DFT results

AgCoAl (space group #107)
functional: DFT (PBEsol)
lattice constant a: 2.884 Å
lattice constant c: 9.664 Å
density: 8.007 g/cm³
mean distance to the nearest neighbour: 2.487 Å
shortest distance between two atoms: 2.378 Å

MnSe (space group #166)
functional: DFT (PBE)
lattice constant a: 3.822 Å
lattice constant c: 9.320 Å

NiZn, (110) film, about 12 Å thick
functional: DFT (PBE)
lattice constant a: 3.283 Å
lattice constant b: 3.839 Å
mean distance to the nearest neighbour: 2.496 Å
height between the outermost atoms: 9.786 Å

Ba$_{2}$YNbO$_{6}$, (110) slab, film thickness ~9 Å
functional: DFT (PBEsol)
lattice constant a: 5.952 Å
lattice constant b: 8.418 Å
mean distance to the nearest neighbour: 2.142 Å
height between the outermost atoms: 8.446 Å

ordered Hf$_{0.75}$Zr$_{0.25}$O$_{2}$ (space group #1), N replacing O (site 8 of 8), 1 of 16 replaced
functional: DFT (PBE)
lattice constant a: 5.089 Å
lattice constant b: 5.131 Å
lattice constant c: 5.298 Å
mean distance from the doped site to its 3 nearest neighbours: 2.163 Å
change in volume per atom: 0.646 %

SnSi4C5 (space group R3m), N substituting for C (site 4 of 5), 1 in 20
functional: DFT (PBEsol)
lattice constant a: 3.172 Å
lattice constant c: 39.07 Å
mean distance from the doped site to its 4 nearest neighbours: 1.953 Å
change in volume per atom: -0.414 %

GeSi2C2Sn (space group P3m1)
functional: DFT (LDA)
lattice constant a: 3.462 Å
lattice constant c: 8.690 Å
density: 4.998 g/cm³
mean distance to the nearest neighbour: 1.980 Å
shortest distance between two atoms: 1.852 Å

HfZr2CN2 (space group P3m1), S substituting for N (next to 3 Hf and 3 Zr), 12.5% S
functional: DFT (r2SCAN)
lattice constant a: 3.299 Å
lattice constant c: 8.081 Å
mean distance from the doped site to its 6 nearest neighbours: 2.499 Å
change in volume per atom: 3.894 %

TaNiAl$_{2}$ (space group #119), Zn replacing Ni, 1 of 9 replaced
functional: DFT (PBE)
lattice constant a: 3.807 Å
lattice constant c: 8.248 Å
mean distance from the doped site to its 12 nearest neighbours: 2.808 Å
change in volume per atom: 0.816 %

ordered MoS$_{1.75}$Se$_{0.25}$ (space group #156), Re replacing Mo (site 3 of 4), 1 of 16 replaced
functional: PBE+D3(BJ)
lattice constant a: 3.155 Å
lattice constant c: 24.27 Å
mean distance from the doped site to its 6 nearest neighbours: 2.457 Å
change in volume per atom: -0.626 %

WCr$_{2}$P$_{3}$ (space group #187)
functional: DFT (PBEsol)
lattice constant a: 3.114 Å
lattice constant c: 9.090 Å

Janus PtSSe (space group #156)
functional: PBE+D3(BJ)
lattice constant a: 3.677 Å
lattice constant c: 4.709 Å
density: 9.221 g/cm³
mean distance to the nearest neighbour: 2.450 Å
mean spacing of the layers: 4.709 Å

CoSn$_{2}$, (101) slab, film thickness ~8 Å
functional: DFT (PBEsol)
lattice constant a: 5.196 Å
lattice constant b: 5.196 Å
mean distance to the nearest neighbour: 2.578 Å
height between the outermost atoms: 6.787 Å

In$_{3}$AsSb$_{2}$ (space group #156)
functional: DFT (PBEsol)
lattice constant a: 4.497 Å
lattice constant c: 11.02 Å

LaCuAl$_{3}$, (100) slab, film thickness ~8 Å
functional: DFT (PBEsol)
lattice constant a: 4.253 Å
lattice constant b: 10.62 Å
mean distance to the nearest neighbour: 2.600 Å
height between the outermost atoms: 6.660 Å

TiRuSi (space group Pnma)
functional: DFT (PBE)
lattice constant a: 6.101 Å
lattice constant b: 3.958 Å
lattice constant c: 7.242 Å
density: 6.724 g/cm³
mean distance to the nearest neighbour: 2.499 Å
shortest distance between two atoms: 2.395 Å